{"compound": "NaI3O8", "space_group": "P-4", "method": "r2SCAN meta-GGA", "C11 [GPa]": 37.3, "C12 [GPa]": 9.3, "C13 [GPa]": 9.8, "C33 [GPa]": 35.5, "C44 [GPa]": 8.1, "C66 [GPa]": 17.4}
{"compound": "SrSiAs2", "space_group": "I-42d", "method": "r2SCAN+rVV10 and r2SCAN", "C11 [GPa]": 124, "C12 [GPa]": 48.2, "C13 [GPa]": 33.4, "C33 [GPa]": 51.1, "C44 [GPa]": 22.9, "C66 [GPa]": 15.7}
{"compound": "CsCrP2S7", "space_group": "C2", "method": "r2SCAN and HSE06", "C11 [GPa]": 75.1, "C12 [GPa]": 13.7, "C13 [GPa]": 7.2, "C22 [GPa]": 47.1, "C23 [GPa]": 3.9, "C33 [GPa]": 16.3}
{"compound": "Ga2AlAsSe3", "space_group": "Cm", "method": "r2SCAN+rVV10 and r2SCAN", "C46 [GPa]": 5.4}
{"compound": "Hg2BeTe3", "space_group": "Cmc21", "method": "r2SCAN+rVV10 and r2SCAN", "C11 [GPa]": 76.0, "C12 [GPa]": 38.5, "C13 [GPa]": 27.7, "C22 [GPa]": 78.7, "C23 [GPa]": 28.5, "C33 [GPa]": 92.2}
{"compound": "BaB2S4", "space_group": "Cc", "method": "r2SCAN meta-GGA", "C11 [GPa]": 45.7, "C12 [GPa]": 24.3, "C13 [GPa]": 27.9, "C22 [GPa]": 48.7, "C23 [GPa]": 23.2, "C33 [GPa]": 86.7}
{"compound": "MgCdTe2", "space_group": "Amm2", "method": "r2SCAN+rVV10 and r2SCAN", "C11 [GPa]": 55.2, "C12 [GPa]": 13.0, "C13 [GPa]": 21.9, "C22 [GPa]": 34.6, "C23 [GPa]": 16.5, "C33 [GPa]": 27.3}
{"compound": "La4O4Se3", "space_group": "Amm2", "method": "r2SCAN meta-GGA", "C44 [GPa]": 46.7, "C55 [GPa]": 8.3, "C66 [GPa]": 47.2}
{"compound": "YAgS2", "space_group": "P3m1", "method": "r2SCAN meta-GGA", "C11 [GPa]": 111, "C12 [GPa]": 46.2, "C13 [GPa]": 46.2, "C33 [GPa]": 96.0, "C44 [GPa]": 5.8, "C14 [GPa]": 0.5}
{"compound": "Ca2MgP2", "space_group": "Cmc21", "method": "r2SCAN meta-GGA", "C11 [GPa]": 123, "C12 [GPa]": 32.9, "C13 [GPa]": 31.4, "C22 [GPa]": 95.0, "C23 [GPa]": 35.2, "C33 [GPa]": 70.3}
{"compound": "HgZnSeS", "space_group": "R3m", "method": "r2SCAN+rVV10 and r2SCAN", "C11 [GPa]": 93.5, "C12 [GPa]": 49.9, "C13 [GPa]": 46.6, "C33 [GPa]": 111, "C44 [GPa]": 16.7, "C14 [GPa]": -7.4}
{"compound": "ZnBeTe2", "space_group": "Cm", "method": "r2SCAN+rVV10 and r2SCAN", "C46 [GPa]": 7.6}
{"compound": "KBa2P5O15", "space_group": "Pc", "method": "r2SCAN meta-GGA", "C46 [GPa]": 3.6}
{"compound": "TlSbP2Se6", "space_group": "P21", "method": "r2SCAN+rVV10 and r2SCAN", "C44 [GPa]": 18.2, "C55 [GPa]": 13.6, "C66 [GPa]": 10.8, "C15 [GPa]": 2.8, "C25 [GPa]": -0.3, "C35 [GPa]": 1.1}
{"compound": "Ag2Al2Se3S", "space_group": "C2", "method": "r2SCAN meta-GGA", "C46 [GPa]": -2.1}
{"compound": "BaAg2SiSe2S2", "space_group": "C2", "method": "r2SCAN+rVV10 and r2SCAN", "C46 [GPa]": -0.4}
{"compound": "NaInBr4", "space_group": "P212121", "method": "r2SCAN+rVV10 and r2SCAN", "C11 [GPa]": 28.0, "C12 [GPa]": 10.5, "C13 [GPa]": 9.5, "C22 [GPa]": 22.7, "C23 [GPa]": 9.4, "C33 [GPa]": 19.3}
{"compound": "Zr2Pt2AlBi", "space_group": "I-42d", "method": "r2SCAN meta-GGA", "C11 [GPa]": 208, "C12 [GPa]": 101, "C13 [GPa]": 97.5, "C33 [GPa]": 207, "C44 [GPa]": 67.5, "C66 [GPa]": 66.8}
{"compound": "TlAgTeO3", "space_group": "Iba2", "method": "r2SCAN+rVV10 and r2SCAN", "C11 [GPa]": 51.1, "C12 [GPa]": 23.2, "C13 [GPa]": 22.6, "C22 [GPa]": 62.3, "C23 [GPa]": 21.1, "C33 [GPa]": 44.3}
{"compound": "Tl2CuAsO4", "space_group": "P21", "method": "r2SCAN meta-GGA", "C11 [GPa]": 30.4, "C12 [GPa]": 14.2, "C13 [GPa]": 16.9, "C22 [GPa]": 32.0, "C23 [GPa]": 19.8, "C33 [GPa]": 34.5}
{"compound": "CuBS2", "space_group": "I-42d", "method": "r2SCAN meta-GGA", "C11 [GPa]": 189, "C12 [GPa]": 89.1, "C13 [GPa]": 93.8, "C33 [GPa]": 180, "C44 [GPa]": 87.7, "C66 [GPa]": 96.5}
{"compound": "YScSi2O7", "space_group": "C2", "method": "r2SCAN meta-GGA", "C44 [GPa]": 77.3, "C55 [GPa]": 91.7, "C66 [GPa]": 60.6, "C15 [GPa]": -12.1, "C25 [GPa]": 43.4, "C35 [GPa]": 17.9}
{"compound": "selenium disulfide", "space_group": "C2", "method": "r2SCAN+rVV10 and r2SCAN", "C44 [GPa]": 16.2, "C55 [GPa]": 11.7, "C66 [GPa]": 5.8, "C15 [GPa]": -3.9, "C25 [GPa]": 5.7, "C35 [GPa]": -2.8}
{"compound": "NaLi2AsO4", "space_group": "Pmn21", "method": "r2SCAN meta-GGA", "C11 [GPa]": 132, "C12 [GPa]": 64.0, "C13 [GPa]": 52.1, "C22 [GPa]": 82.2, "C23 [GPa]": 20.1, "C33 [GPa]": 111}
{"compound": "BaMoSbO6", "space_group": "P312", "method": "r2SCAN+U and HSE06", "C11 [GPa]": 213, "C12 [GPa]": 116, "C13 [GPa]": 45.7, "C33 [GPa]": 90.4, "C44 [GPa]": 28.7, "C15 [GPa]": -15.8}
{"compound": "Ca5Ga6O14", "space_group": "Cmc21", "method": "r2SCAN meta-GGA", "C44 [GPa]": 47.8, "C55 [GPa]": 24.5, "C66 [GPa]": 30.9}
{"compound": "copper aluminum ditelluride", "space_group": "Pm", "method": "r2SCAN+rVV10 and r2SCAN", "C44 [GPa]": 7.4, "C55 [GPa]": 12.3, "C66 [GPa]": 0.8, "C15 [GPa]": 4.2, "C25 [GPa]": 1.6, "C35 [GPa]": -0.5}
{"compound": "Ag2HgSiTe2Se2", "space_group": "C2", "method": "r2SCAN+rVV10 and r2SCAN", "C46 [GPa]": 2.5}
{"compound": "half-Heusler TbNiSb", "method": "r2SCAN meta-GGA", "C11 [GPa]": 210, "C12 [GPa]": 44.7, "C44 [GPa]": 50.7}
{"compound": "La4MnOSe6", "space_group": "P63mc", "method": "r2SCAN and HSE06", "C11 [GPa]": 109, "C12 [GPa]": 52.3, "C13 [GPa]": 42.5, "C33 [GPa]": 116, "C44 [GPa]": 26.5}
{"compound": "Ba4Bi2O", "space_group": "I4mm", "method": "r2SCAN+rVV10 and r2SCAN", "C11 [GPa]": 66.7, "C12 [GPa]": 22.3, "C13 [GPa]": 20.2, "C33 [GPa]": 51.8, "C44 [GPa]": 17.3, "C66 [GPa]": 26.9}
{"compound": "Zn2Sn2SbP3", "space_group": "C2", "method": "r2SCAN+rVV10 and r2SCAN", "C11 [GPa]": 120, "C12 [GPa]": 51.0, "C13 [GPa]": 35.1, "C22 [GPa]": 102, "C23 [GPa]": 50.9, "C33 [GPa]": 116}